With DFT (r2SCAN), we obtain for BaYZn2Ge2 (P-3m1, trigonal) a formation energy of -0.66 eV per atom.
With OFR2, we obtain for Y5TeSe5 (C2/m, monoclinic) (remark: doubtful: it includes the strain energy of another functional's geometry) a formation energy of -1.89 eV per atom.
With hybrid DFT (HSE06), we obtain for Ti3Mo5 (Im-3m, cubic) (remark: doubtful: it includes the strain energy of another functional's geometry) a formation energy of 0.00 eV per atom.
Calculations on Ga6P5As (C2, monoclinic) with PET-OMAD-S (machine-learned potential) yield a formation energy of -0.39 eV per atom.
With BEEF-vdW, we obtain for Ti3Ru (Fm-3m, cubic) a formation energy of -0.29 eV per atom.
Calculations on Cu10Sn3 (P63/m, hexagonal) with PET-OMat-S (machine-learned potential) yield a formation energy of 0.00 eV per atom.
Calculations on hexagonal Laves phase Be2Re with DFT (PBEsol) yield a formation energy of -0.38 eV per atom.
With WC, we obtain for Cs2PtI2Br2 (Pmm2, orthorhombic) (remark: doubtful: it includes the strain energy of another functional's geometry) a formation energy of -1.19 eV per atom.
With DFT (r2SCAN), we obtain for NbRu3Co2Al4 (P4mm, tetragonal) a formation energy of -0.56 eV per atom.
With SCAN+rVV10, we obtain for SrGeV2O8 (C2/m, monoclinic) (remark: doubtful: it includes the strain energy of another functional's geometry) a formation energy of -2.65 eV per atom.
Calculations on a sheet of La2SeSTe4 (Amm2) (1 layer) with PET-MAD-S 1.6 (machine-learned potential) (remark: doubtful: it includes the strain energy of another functional's geometry) yield a formation energy of -1.45 eV per atom.
Calculations on Cu6TaVTe8 (P-4m2, tetragonal) with SCAN (remark: doubtful: it includes the strain energy of another functional's geometry) yield a formation energy of -0.28 eV per atom.